Calculated properties

Formula	Symmetry	Case	Functional	Remark	Result
Sn7Ge2Si7	P2	Bi substituting for Sn (site 4 of 5), 1 in 14	LDA	-	density of states within about 0.4 eV of the Fermi level 0.176 states/eV per atom
La2ScTe2S2	I4/mmm	neutral Te-on-S antisite, 35-atom cell	PBEsol	-	density of states within about 0.4 eV of the Fermi level 0.607 states/eV per atom
Y3N2	R-3m	-	r2SCAN-L	-	density of states within about 0.4 eV of the Fermi level 0.611 states/eV per atom
rhombohedral Ba$_3$Mn$_2$CoO$_9$	R3m, no. 160	-	GAM	-	density of states within about 0.4 eV of the Fermi level 0.315 states/eV per atom; spin polarisation near the Fermi level -74.29 %; largest spin moment on one atom 2.878 μB
monoclinic Sr$_5$Au$_2$Sn$_5$	C2/m, no. 12	neutral strontium on the tin site (8-fold site), 36-atom simulation cell	SOGGA11	doubtful: a label or description may not fit the structure that was computed	density of states within about 0.4 eV of the Fermi level 0.474 states/eV per atom
orthorhombic Sr$_4$Mg$_3$	Cmmm, no. 65	substitutional indium impurity at the magnesium site, sublattice concentration 1/12	r2SCAN	-	density of states within about 0.4 eV of the Fermi level 1.000 states/eV per atom
rhombohedral Sc$_4$Pt$_2$PdAg	R-3m, no. 166	neutral scandium on the silver site, 32-atom simulation cell	PBEsol	-	density of states within about 0.4 eV of the Fermi level 0.881 states/eV per atom
rhombohedral Fe$_4$CoGa$_2$	R-3m, no. 166	substitutional zinc impurity at the iron site (next to 3 Co, 7 Fe and 4 Ga), sublattice concentration 1/16	HSE06	-	density of states within about 0.4 eV of the Fermi level 0.329 states/eV per atom; spin polarisation near the Fermi level -38.03 %; net spin moment of the cell 47.69 μB; largest spin moment on one atom 3.002 μB
orthorhombic Ba$_4$Cu$_4$Co$_2$O$_4$SeS$_3$	Amm2, no. 38	-	r2SCAN	doubtful: the cells may be in different spin or electronic states, so their differences needn't come from the stated change	density of states within about 0.4 eV of the Fermi level 0.162 states/eV per atom; spin polarisation near the Fermi level -61.87 %; energy of mixing from Ba2Cu2CoO2S2 and Ba2Cu2CoO2Se2 in the I4/mmm structure 2.586 meV/atom
monoclinic europium tantalate	C2/c, no. 15	substitutional fluorine impurity at the oxygen site (3-fold site), sublattice concentration 1/16	r2SCAN	-	density of states within about 0.4 eV of the Fermi level 0.248 states/eV per atom; spin polarisation near the Fermi level 100 %; net spin moment of the cell 25 μB; largest spin moment on one atom 6.237 μB
tetragonal BaCoSi	P4/nmm, no. 129	neutral vacancy on the silicon sublattice, 24-atom simulation cell	PBEsol	-	density of states within about 0.4 eV of the Fermi level 0.865 states/eV per atom; largest spin moment on one atom 0.000 μB; spin polarisation near the Fermi level -0.33 %
monoclinic Ba$_8$RhPtAg$_2$	P2/m, no. 10	neutral rhodium on the silver site, 24-atom simulation cell	r2SCAN	-	density of states within about 0.4 eV of the Fermi level 0.594 states/eV per atom
hexagonal Sc$_4$InN$_3$	P6$_3$/mmc, no. 194	-	PBEsol	-	density of states within about 0.4 eV of the Fermi level 0.265 states/eV per atom
tetragonal MoGeO$_4$	I4$_1$md, no. 109	neutral vacancy on the germanium sublattice, 24-atom simulation cell	r2SCAN+rVV10	-	density of states within about 0.4 eV of the Fermi level 0.129 states/eV per atom; spin polarisation near the Fermi level 79.72 %; net spin moment of the cell 4 μB; largest spin moment on one atom 1.158 μB
beta-PdCu	-	substitutional platinum impurity at the copper site, 6.25% Pt-doped	r2SCAN+SOC	-	density of states within about 0.4 eV of the Fermi level 0.892 states/eV per atom
Ta$_4$AlC$_3$ MAX phase	-	substitutional titanium impurity at the tantalum site (6-fold site), 4.17% Ti-doped	HSE06	-	density of states within about 0.4 eV of the Fermi level 0.251 states/eV per atom